DFT results

Q: What does GGA-PBEsol give for a Pb substitutional on Ti in orthorhombic CaTi2O4 in #63 (1-in-12 replacement)?
A: The DOS within ~0.4 eV of E_F is 0.416 states/eV per atom.

Q: What does DFT-LDA give for a neutral In-site vacancy in tetragonal Rh2NiInB in #123 (30-atom supercell)?
A: The DOS within ~0.4 eV of E_F is 0.739 states/eV per atom.

Q: What does HSE12s give for RuCo4Cu9 in P-6m2?
A: The DOS within ~0.4 eV of E_F is 0.366 states/eV per atom, the spin polarisation near the Fermi level is -34.69 % and the maximum site-projected spin moment is 2.330 Bohr magnetons.

Q: What does SG4 give for PtNi5Se8 in I-4m2?
A: The DOS within ~0.4 eV of E_F is 0.593 states/eV per atom.

Task: estimate the r2SCAN+SOC result for a Mn substitutional on Ir (site 2 of 2) in hexagonal Ru3Ir2 in #187 (8.33% Mn-doped).
Answer: DOS within ~0.4 eV of E_F 0.868 states/eV per atom

Q: What does optB88-vdW give for a Mo substitutional on Ta (site 2 of 7) in orthorhombic Ta15Nb in #65 (1-in-45 replacement)?
A: The DOS within ~0.4 eV of E_F is 1.339 states/eV per atom.

Task: estimate the r²SCAN result for a Ni substitutional on Fe in rhombohedral Sc2Fe3Ir in #166 (1-in-12 replacement).
Answer: DOS within ~0.4 eV of E_F 0.546 states/eV per atom, spin polarisation near the Fermi level -26.59 %, net spin magnetisation per cell 24.92 Bohr magnetons and maximum site-projected spin moment 2.779 Bohr magnetons

Q: What does DFT-LDA give for tetragonal RuZn3 in #139?
A: The DOS within ~0.4 eV of E_F is 0.438 states/eV per atom.

Q: What does r2SCAN+rVV10 give for a neutral Se-site vacancy (site 1 of 7) in monoclinic TaW3SSe7 in #6 (24-atom supercell)?
A: The DOS within ~0.4 eV of E_F is 0.315 states/eV per atom.

Task: estimate the GGA-PBEsol result for a C substitutional on N (next to 3 Ta and 3 Ti) in trigonal Ti2TaW2N5 in #156 (1-in-20 replacement).
Answer: DOS within ~0.4 eV of E_F 0.426 states/eV per atom

Task: estimate the HSE12 result for a Pb substitutional on Si (3-fold site) in monoclinic Sc2FeSi2 in #12 (1-in-12 replacement).
Answer: DOS within ~0.4 eV of E_F 0.299 states/eV per atom

Task: estimate the GGA-PBEsol result for a neutral Pt-site vacancy in tetragonal TiPt in #123 (32-atom supercell).
Answer: DOS within ~0.4 eV of E_F 1.029 states/eV per atom